Computed values

| Crystal | Space group | Theory | Enthalpy of formation [eV/atom] | experiment |
|---|---|---|---|---|
| LiBeH₃ | R3̄, #148 | r2SCAN | -0.2 | - |
| half-Heusler YPdBi | - | r²SCAN+rVV10 | -1.1 | - |
| CsCu2As | I41/amd | HSE06 | -0.2 | - |
| LiUO3 | R3c | r2SCAN | -3.2 | formation enthalpy -1522.3 kJ/mol (298.15 K, solution calorimetry) |
| ferruccite (NaBF₄) | - | r2SCAN | -3.2 | formation enthalpy -1844.7 kJ/mol, or -3.1865 eV/atom (298 K) |
| BaB₂O₃F₂ | Pnc2, #30 | PBE | -2.9 | - |
| RbZn₂(BO₃)Br₂ | R32, #155 | HSE06 | -1.9 | - |
| NaCrTiO₄ | P1, #1 | r²SCAN+U | -2.7 | - |
| Hf₃NiPd₂Al₃ | P6̄2m, #189 | r2SCAN | -0.7 | - |
| BaMgHgAs₂ | P3m1, #156 | r²SCAN+rVV10 | -0.9 | - |
| Cs₂AgCl₄ | Cmmm, #65 | HSE06 | -1.4 | - |
| Mn₃Cl₅F | P1̄, #2 | r²SCAN+U+rVV10 | -1.8 | - |
| Bi2Ge2Se5 | P-3m1 | r²SCAN+rVV10 | -0.3 | - |
| BHS | P213 | r2SCAN | -0.3 | - |
| Sr5CaPb3 | Imm2 | r2SCAN | -0.7 | - |
| MgAu₄Sn₅ | Cm, #8 | r2SCAN | -0.2 | - |